Calculated properties

With r²SCAN, we obtain for an orthorhombic TiPtSi₂(100) slab (Pmn2₁, orthorhombic) (8.0 Å thick film) a mean distance to the nearest neighbour of 2.494 Å, a distance between the film's outermost nuclei of 6.202 Å and a shortest distance between two atoms of 2.439 Å. With HSE06, we obtain for silver replacing rhodium in tetragonal ScRhPtSn (I4̄m2, tetragonal) (1 in every 8 substituted) a density of states within about 0.4 eV of the Fermi level of 0.286 states/eV per atom. Calculations on manganese replacing lithium in α-Li₂O (1 in every 32 substituted) with r²SCAN yield a substitution energy of 4.51 eV. With r²SCAN+rVV10, we obtain for a tetragonal YCuBC(100) slab (P4/nmm, tetragonal) (8.9 Å thick film) a work function of 3.77 eV.